Simulation summary

Calculations on the oxidative addition reaction MoCl₄ + SiH₄ → MoH(SiH₃)Cl₄ in the gas phase with ωB97X-D3(BJ) (remark: a species has a lower, rearranged form) yield a Hirshfeld charge on Mo in the product of 0.58 e.
Calculations on Al at the fcc Rh Σ5 (210)[001] symmetric tilt GB (one solute atom per 0.81 nm²) with RPBE (remark: the same calculation in r2SCAN missed its lab check) yield a minimum segregation energy over all sites, relative to a substitutional site in bulk Rh (negative if bound) of -0.28 eV.
With LAK on r2SCAN geometries, we obtain for an O atom (bonded to 2 Ga and 1 Zn at 1.86 to 1.97 Å) in low-density a-InGaZnO₄ model with ρ = 5.24 g·cm⁻³ (defect-free, quenched sample 1) (remark: such values missed their lab check; a learned potential made the glass) a ¹⁷O quadrupole coupling constant (C_Q) of 4.93 MHz.
Calculations on the ethylenediamine-assisted hydrolysis of the Si–Si bond in the silicon cluster model Si(SiH₃)₂(OH)-SiH₃ in aqueous solution (3 further explicit waters, etchant at 1 mol/L, associative path) with r2SCAN-D4/SMD//B3LYP-D4 (remark: this method missed its lab check) yield a relative Gibbs energy of the pre-reactive complex (25 °C, separated reactants as zero) of -6.2 kJ/mol, a Gibbs free energy of the first transition state (Si-O bond formation and H transfer) relative to the separated reactants at 25 °C of 36.4 kJ/mol, a Gibbs free energy of the first intermediate (adduct) relative to the separated reactants at 25 °C of 25.3 kJ/mol, a relative Gibbs free energy of transition state 2 at 25 °C (Si–Si bond cleavage and H transfer, separated reactants taken as zero) of 31.3 kJ/mol, a ΔG(IM2) relative to isolated reactants (bond cleaved, new group on central atom, T = 25 °C) of 16.3 kJ/mol and a Gibbs free energy change at 25 °C from the isolated reactants to the third transition state (transfer of hydrogen) of 13.8 kJ/mol.
Calculations on substrate-free 1L h-BN with one adsorbed H atom with r2SCAN+rVV10 (remark: the conduction band edge is a weakly bound state; such values missed their lab check) yield a charge-state transition level (+/0) under the CBM of 3.23 eV and a charge-state transition level (0/-) under the CBM of 2.82 eV.
Calculations on an O vacancy holding two H in amorphous In-Ga-Zn oxide (In:Ga:Zn = 1:2:1) (mean over sites) with DFT (r2SCAN) (remark: a learned potential made the glass; not checked against measurements) yield a lowest one-step barrier height ΔE‡ from a pair of M–H species to M–H plus hydroxyl (q = 0) of 1.12 eV and a minimum single-hop migration barrier of H among metal sites, q = 0 of 0.63 eV.
With r2SCAN+rVV10, we obtain for one Ti atom on free-standing monolayer 1H-MoS2 with two S vacancies, one in each face and as close as they can be, at 4% biaxial tension (where it lands) a net atomic charge of Ti from Bader analysis of 1.13 e, a m_Hirshfeld(Ti) of 0.00 Bohr magnetons, a total magnetic moment of 0 Bohr magnetons and a shortest Ti–Mo interatomic distance of 2.56 angstrom.
Calculations on adsorbed Al(CH₂CHCH₂)Cl on Al/Co-terminated CoAl(110) with rev-vdW-DF2 (remark: this method missed its lab check) yield a formation energy ΔEf with respect to solid aluminum and gaseous CH₄, HCl and H₂ of -0.39 eV.
With LDA + Kubo-Greenwood on PBEsol geometries, we obtain for O atoms randomly occupying interstitial sites in rhodium aluminide (Pm3̄m) (2.8 per 100 lattice sites, atoms at rest, averaged over directions) (remark: not checked against measurements) a ρ_res of 72.1 micro-ohm cm and a specific residual resistivity of the defects ρ0/c of 25 μΩ cm per % of sites.
With r2SCAN+rVV10, we obtain for SrTiO₃ perovskite ((110) film clamped to the lattice of SrMoO3, space group P1) (remark: not checked against measurements; its symmetry isn't settled) a strain energy relative to the unstrained cell of 30.5 meV per formula unit, a mean in-plane stress σ∥ (tension positive) of 4.9 GPa and an ε_biaxial (positive in tension) of 1.63 %.
Calculations on an O atom (bonded to 2 In and 1 Ga; to 3 In and 1 Ga without the defect; 2.47 Å from the defect) at an O vacancy (charge +2; the missing O was bonded to 2 In and 1 Zn; nearest metals In at 2.5 Å, In at 2.5 Å, Zn at 2.6 Å, Ga at 2.7 Å and Ga at 3.4 Å) in a-InGaZnO (In:Ga:Zn = 2:1:1) with HSE06 on r2SCAN geometries (remark: such values missed their lab check; a learned potential made the glass) yield a ¹⁷O quadrupole coupling constant (C_Q) of 4.70 MHz.
With hybrid DFT (HSE06), we obtain for a vacant In site in bixbyite indium sesquioxide (charge 0, spin 1/2, on the In site with 6 O at a mean 2.19 Å, about C2 symmetry, nucleus: In with 6 O at 2.07 to 2.28 Å, 4.43 Å from the atom with the most spin, mean of 2 alike) a ¹¹⁵In nuclear quadrupole coupling constant of 172 MHz, a ηQ of 0.69 and a Voronoi spin population of the atom of 0.000 electrons.